compound, system, functional, remark, result
the reaction SiC(CH3)(NCH3)2* → Me-amd* + Si* on Ru(10-11), "Me-amd: N,N'-dimethylacetamidinate", harmonic transition-state theory on RPBE//rev-vdW-DF2, -, log10 of the forward rate coefficient in s⁻¹ at 200 °C 12.6; log10 of the forward rate coefficient in s⁻¹ at 300 °C 12.7; log10 of the forward rate coefficient in s⁻¹ at 400 °C 12.7; base-10 logarithm of the per-site reverse rate constant in s⁻¹ at 300 °C and unit coverages -0.7
dissociation step *Mo(PF2)2(PF3)2 → *Mo(PF2)2(PF3) + *PF3 on the (110) facet of Mo, -, harmonic transition-state theory on RPBE//rev-vdW-DF2, "only an estimate, as no saddle converged", log10 of the forward rate coefficient in s⁻¹ at 200 °C 6.2; log10 of the forward rate coefficient in s⁻¹ at 300 °C 7.5; log10 of the forward rate coefficient in s⁻¹ at 400 °C 8.5